First-principles data

bare Ti(0001) slab, surface Ti atom (bonded to 9 Ti, and to 2 O and 3 C of the adsorbate; level with the adsorbate-free surface's top heavy atom) beside reacted Mo(CO)6 (split into C4MoO4 (on Ti), C (on Ti), O (on Ti) and CO (on Ti)), coverage 0.84 per nm² by RPBE ΔSCF on r2SCAN+rVV10 geometries (remark: its lab check passed, but had no case like this; other products may be lower) -> BE(Ti 2p3/2) relative to the Fermi edge with single-line experimental calibration 453.81 eV, Ti 2p3/2 relative binding energy (substrate line set to zero) 0.07 eV
amorphous InGaZnO4 (cooled at 3 K/ps), O atom (neighbours Zn at 2.03 Å (which has 5 O), In at 2.11 Å (5 O), In at 2.19 Å (6 O), Zn at 2.21 Å (5 O)), defect-free, quenched sample 5, 1 eV broadening, energy scale calibrated to ZnO's measured peak by LAK with a full core hole on r2SCAN geometries (remark: not checked against measurements; a learned potential made the glass) -> O K-edge absorption intensity at the top of peak 1 of 3 (as a cross section) 0.96 Mb, oxygen K-edge photoabsorption cross section at peak 2 of 3 0.57 Mb, σ_abs at the 3rd of 3 O K-edge peaks 0.85 Mb
bare Ir(111), C atom (bonded to O and Co, and to Ir of the surface; one of 4 alike) of intact adsorbed dicobalt hexacarbonyl tert-butylacetylene, coverage 0.63 per nm² by RPBE ΔSCF on r2SCAN+rVV10 geometries (remark: its lab check passed, but had no case like this; partly dissociated, with a bond stretched by over 18%; at best metastable, as a reacted form is lower) -> BE(C 1s) relative to the Fermi edge with single-line experimental calibration 285.55 eV
Zn2 cluster on Rh(111), unreacted with the surface by RPBE (remark: the same calculation in r2SCAN+rVV10 missed its lab check) -> E(heaped or upright) − E(flat-lying) 0.93 eV
Ru(0001) with 1 ML of H in fcc sites, C atom (in a molecule with no bond to the surface; bonded to N and 2 C) of intact adsorbed aniline, coverage 0.99 per nm² by PBEsol ΔSCF on r2SCAN+rVV10 geometries (remark: its lab check passed, but had no case like this; a charge-transfer final state, so the main line may lie higher) -> BE(C 1s) relative to the Fermi edge with single-line experimental calibration 285.29 eV
TiSi in Pnma, No. 62, vacancy-assisted Sc migration, on Ti's site, paired with a vacancy of Ti, axes b < c < a by RPBE on r2SCAN geometries (remark: not checked against measurements) -> impurity–vacancy binding energy (positive if attractive) 0.01 eV
a-In-Zn-O (cation ratio In:Zn = 2:1), H atom (neighbours In at 1.87 Å (which has 5 O), In at 1.94 Å (5 O); nearest O at 2.45 and 2.67 Å) at an O vacancy holding two H (charge +2; as one H on metal and a hydroxyl; the missing O was bonded to 4 In; nearest metals In at 1.9 Å, In at 2.0 Å, In at 2.4 Å, In at 2.6 Å and In at 3.3 Å) by HSE06 on r2SCAN geometries (remark: such values missed their lab check, which had only other elements; a learned potential made the glass; includes a lasting rearrangement of the glass) -> NQCC C_Q for ²H 0.063 MHz, electric field gradient asymmetry parameter 0.14
gas-phase reaction MoO2(acac)2 + cyclo[NHSiH2NHSiH2] → MoO2(cyclo[NSiH2NHSiH2])(acac) + Hacac, second reactant: a molecular model of a silazane ring of two Si; surface modeled: silicon nitride; Hacac: acetylacetone (enol), acac: acetylacetonate by ωB97X-D3(BJ) -> d(Mo-O) for the reacting bond of reactant 1 2.00 Å, MBO of the reacting Mo–O bond in reactant 1 0.95, atomic charge of Mo in the first reactant from Hirshfeld population analysis 0.93 e
a rearranged form of bare C54-TiSi2(001), after adsorbing 7.7 O per nm², 1.57 nm² cell by r2SCAN+rVV10 (remark: a rebuilt layer, which a real surface needn't reach) -> mean QTAIM (Bader) atomic charge in the starting surface, surface Si subsequently bonded to 1 added O -0.61 e, mean net atomic charge (Bader) after modification, surface Si with 1 added O neighbours 0.40 e, mean length of the intact back bonds to Si, Ti before the modification (surface Si bonded to 1 O of the added atoms) 2.509 Å, mean length of the intact back bonds to Si, Ti after the modification (surface Si bonded to 1 O of the added atoms) 2.603 Å
CoSi in P2₁3, No. 198, suspended (110)-oriented film, 1.86 nm in thickness,, 36 atomic layers, both faces Si-terminated and cut 0.58 Å above the next Co/Si layer, 300 K, current along [001], by projection on atomic spheres by r2SCAN (remark: magnetic here, unlike the bulk, perhaps spuriously; functionals differ widely on its moments) -> layer-resolved ballistic conductance fraction (layer 25 from the top, Si plane) 0.2 %, G_layer/G_total (ballistic, layer 26 from the top, Co/Si) 4.5 %, layer-resolved ballistic conductance fraction (layer 27 from the top, Co plane) 4.1 %, layer-resolved ballistic conductance fraction (layer 28 from the top, Co plane) 4.5 %, G_layer/G_total (ballistic, layer 29 from the top, Co/Si) 3.8 %, layer-resolved ballistic conductance fraction (layer 30 from the top, Si plane) 0.2 %
bare Mo(110) slab, O atom (bonded to C, and to 2 Mo of the surface; one of 2 alike) of intact adsorbed Cr(CO)6, coverage 0.89 per nm² by RPBE ΔSCF on r2SCAN+rVV10 geometries (remark: not checked against measurements) -> O 1s binding energy shift relative to O bonded to C in gas-phase Cr(CO)₆ (work function of the adsorbate-free surface added) -3.90 eV
bare α-Al2O3(0001), reaction GaEt3 → GaEt2* + Et* (dissociative adsorption), 1.37 nm² cell by r2SCAN+rVV10 (remark: not checked against measurements) -> reactant adsorption energy (negative if bound) -2.21 eV, reaction energy ΔE (separated reactants → product) -2.47 eV, reaction energy from the separated reactants to the product, at the best site found -2.65 eV
monoclinic Ga₂O₃, In-on-Ga substitution adjacent to a Mg-on-Ga substitution (In_Ga–Mg_Ga), charge +1, spin 1, on the Ga site with 6 O at a mean 2.00 Å and the Ga site with 6 O at a mean 2.00 Å, about C1 symmetry, nucleus: In with 6 O at 2.07 to 2.20 Å, part of the defect, 3.66 Å from the atom with the most spin by HSE06 (remark: the isotropic part lacks core polarization) -> smallest-magnitude principal value of the ¹¹⁵In hyperfine tensor -3.00 MHz, intermediate-magnitude principal value of the ¹¹⁵In hyperfine tensor -3.75 MHz, principal ¹¹⁵In hyperfine coupling constant of largest magnitude -4.01 MHz
clean ZrN(100) surface with an adsorbed Bi_6 cluster, lowest heaped or upright form by r2SCAN+rVV10 (remark: the program warned about an electronic state) -> smallest Bi-Bi separation within the cluster 2.96 Å, d_min to surface N 2.83 Å, net Bader charge of the cluster -2.11 e, ms of the cluster (Hirshfeld, net) 0.0 μ_B, binding energy of the cluster to the surface, relative to the free cluster in the same frozen geometry (positive if bound) 8.14 eV
aqueous reaction in which Cl₂ oxidizes the germanium cluster model GeH(GeH₃)₂-H at its Ge–H bond, 3 further explicit waters, etchant at 1 mol/L, one-step oxidation by B3LYP-D4/C-PCM (remark: this method missed its lab check; rough, as its top isn't a saddle; ωB97M-V's barriers for Ge and SiGe are far above those from measured etch rates) -> free-energy increase ΔG at 25 °C between the two states identified by ωB97M-V as setting the barrier 34.2 kJ/mol
transition state of the gas-phase ligand exchange AlF3 + Si(CH3)3(N(CH3)2) → Al(N(CH3)2)F2 + SiF(CH3)3, singlet path by ωB97X-D3(BJ) -> abs(ν_imag) 134 cm^-1, Hirshfeld partial charge summed over the first reactant's atoms -0.15 e
a-Ga-Zn-O (cation ratio Ga:Zn = 1:1), O atom (neighbours Ga at 1.90 Å (which has 4 O), Zn at 1.99 Å (3 O), Zn at 2.02 Å (4 O), Zn at 2.12 Å (4 O); 3.71 Å from the defect) at an O vacancy holding one H (charge 0; as H on metal; the missing O was bonded to 2 Ga and 1 Zn; nearest metals Ga at 1.7 Å, Ga at 1.9 Å, Zn at 2.3 Å, Zn at 3.0 Å and Zn at 3.3 Å) by HSE06 on r2SCAN geometries (remark: not checked against measurements; a learned potential made the glass; it may ionize in a larger cell; this form is never the stable one in HSE06) -> Fermi contact coupling A_iso of ¹⁷O -38.1 MHz, ¹⁷O hyperfine tensor eigenvalue closest to zero -34.1 MHz, principal value of A(¹⁷O) with the second-largest magnitude -34.2 MHz, largest-magnitude principal value of the ¹⁷O hyperfine tensor -46.0 MHz
N on O's site near the interface of amorphous Al2O3 on amorphous InGaZnO4, 0.6 Å into the amorphous InGaZnO4 from interface 2, at a site bonded to 1 Al + 1 Ga + 1 In by HSE06 (remark: one site in one model; this method missed its lab check) -> Fermi-contact term A_iso for N-14, atom of highest spin density, q = +2 42.6 MHz
cubic Sc₂O₃, interstitial In atom (Inᵢ), in the lowest form on its migration path by HSE06 (remark: a rival form or path lies close; not checked against measurements) -> lowest principal value of the defect elastic dipole, q = +3, Fermi energy at the valence-band maximum (expansion positive) 16.1 eV, middle principal elastic dipole moment at charge +3, Fermi level at VBM (sign convention: positive expands the crystal) 16.1 eV, largest eigenvalue of the defect force-dipole tensor at charge +3, with the Fermi level at the valence band edge (positive when the defect expands the lattice) 19.4 eV
near-interface O vacancy in polar-face SiO₂/4H-SiC interface model 3, 2.3 Å into the amorphous SiO2 from interface 2, the C face, (000-1), of 4H-SiC against SiO2, at a site bonded to 2 Si, Fermi level at the VBM of 4H-SiC, against O2 molecules by HSE06 (remark: one site in one model; not checked against measurements) -> formation energy (q = +2) 5.91 eV, formation energy (q = +1) 6.01 eV, formation energy (q = 0) 5.30 eV
bare RuAl(110) surface, ordered monolayer of the alcohol C12H26O (R-OH → RO* + ½ H2, R = dodecyl), 5.32 molecules per nm², 2 per cell by rev-vdW-DF2 (remark: r2SCAN+rVV10's magnetism here may be an artefact) -> number of gauche defects in the chains 0 per cell, average number of bonds to the surface 3 per molecule, average length of the bonds between the molecule's oxygen and surface aluminum 1.98 Å, average length of the bonds between the molecule's oxygen and surface ruthenium 2.46 Å
gaseous TiCl2(dmp), name: dichloro(3-dimethylaminopropyl)titanium by ωB97M-V//ωB97X-D3(BJ) (remark: not checked against measurements) -> adiabatic electron affinity 0.87 eV
wurtzite AlN in P63mc, Ge on Al's site next to Sc on Al's site, in its lowest form at each charge by DD-r2SCAN (remark: its two charges lie on unlike sites or axes; not checked against measurements) -> transition level ε(-1/+1) measured from the VBM 5.21 eV, dε(+1/-1)/dP, referenced to the VBM 22 meV/GPa, rate of change with pressure of EC − ET for the (+1/-1) level 22 meV/GPa
slab of Pca2_1 ZrO₂(001) in contact on both sides with the Ni face of short-circuited NiSi₂(001) electrodes, 8 cation planes thick, fluorite-type NiSi2 strained to fit the film, abrupt single-domain model, polarization counted from cubic fluorite by RPBE on r2SCAN+rVV10 geometries (remark: not checked against measurements; the electrode is strained by up to 5.8%) -> internal electric field along the film normal (positive along the polarization) 3.3 MV/cm